W (110), bare, reaction AlMe3 → C3H8Al* + H* (by C-H scission; AlMe3 = trimethylaluminium) at a full inhibitor layer of (dimethylamino)trimethylsilane (bound by SiMe3(NMe2) → SiC5H14N* + ½ H2; 2.0 per nm²), A = 1.48 nm² per cell
functional: r2SCAN+rVV10
remark: not checked against measurements; other bonds change too; the top may be a constrained point on the way into the layer
transition-state energy (relative to the separated reactants): -0.24 eV
shift of the transition-state energy by the inhibitor (inhibited less uninhibited surface, each at its best site): 1.57 eV

AlMe2Cl adsorbed on the bare Co(0001) surface, molecular adsorption, coverage 1.19 nm⁻²
functional: vdW-DF2
remark: partly dissociated, with a bond stretched by over 18%; at best metastable, as a reacted form is lower in r2SCAN+rVV10
shortest bond from adsorbate Cl to surface Co: 2.50 Å

CO adsorbed on Si-terminated hexagonal MoSi2(10-11)
functional: optB88-vdW//rev-vdW-DF2
remark: the same calculation in rev-vdW-DF2 missed its lab check
adsorption energy (negative if bound): -1.34 eV
formation energy (against CH4(g), H2O(g) and H2(g)): 1.29 eV

antiparallel PtSe2 homobilayer switching from AbC AcB to AbC BaC stacking by interlayer sliding, biaxial strain of -2%, stacking sequence read from the bottom up, capital letters denote anions
functional: rev-vdW-DF2
remark: not checked against measurements
lattice constant (fixed at the lone layer's with this strain): 3.639 Å
change in the electrostatic potential step (vacuum above minus below): -161.9 mV
switchable 2D polarization (half the magnitude of the change in the vertical dipole per area): 0.717 pC/m
2D elastic constant C11 of one layer: 74.2 N/m
2D elastic constant C12 of one layer: 23.8 N/m

gas-phase dissociation TaF5(NH3)⁻ → TaF4(NH3)⁻ (as loosely held pieces) + F
functional: ωB97M-V//ωB97X-D3(BJ)
remark: not checked against measurements
dissociation energy at 0 K: 5.54 eV

aqueous GaCl2(H2O)-AsH2 + H3PO4 reaction (Ga–As cleavage, GaAs cluster model), microsolvated by 3 additional H2O, etchant at 1 M, associative route (new group binds the metal first), not the lowest identified
functional: r2SCAN-D4/SMD//B3LYP-D4
remark: this method missed its lab check; the metal has fewer neighbors than in many solids, so may react far more easily than its film; the metal may hold too few waters; ωB97M-V's barriers on metals are below measured ones
Gibbs energy barrier at 25 °C (largest rise from the reactants or any minimum reached first): 46.2 kJ/mol

cubic Cu (copper) in Fm-3m, No. 225, random distribution of interstitial carbon, mean over directions with stationary atoms, 5.8 defects for every 100 sites of the host lattice
functional: LDA + Kubo-Greenwood on PBEsol geometries
remark: not checked against measurements
residual resistivity: 44.4 μΩ cm
residual resistivity per defect concentration: 7.7 μΩ cm per % of sites

orthorhombic Hf0.5Zr0.5O2(100) on amorphous SiO2, O atom (bonded to 2 Hf at 2.13 to 2.20 Å and 2 Zr at 2.13 to 2.27 Å; 5.3 Å into the orthorhombic Hf0.5Zr0.5O2 from the interface) in a stack
functional: r2SCAN ΔSCF on HSE06 geometries
remark: atoms' shifts narrowly missed their lab check; one small model of the interface; the alloy is an ordered stand-in
core-level O 1s binding-energy shift (relative to the mean line inside the orthorhombic Hf0.5Zr0.5O2): 0.27 eV